Calculated properties

When the etch step (*Si)3SiF + H2O(g) + H2O(g) → (*Si)3Si(OH) + HF(g) + H2O(g) (H2O replacing F, with a second H2O as the proton's relay) on Si(111) with one F on each top Si atom (1.15 nm² cell) is calculated with transition-state theory on HSE06-D3(BJ)//r2SCAN+rVV10 (remark: r2SCAN+rVV10 missed its lab check on barriers; the products lie above the transition state), the log10 k (k in s⁻¹) at 25 °C, starting from the adsorbed state is 7.6, the log10 k (k in s⁻¹) at 250 °C, starting from the adsorbed state is 9.9 and the log10 k (k in s⁻¹) at 600 °C, starting from the adsorbed state is 11.1.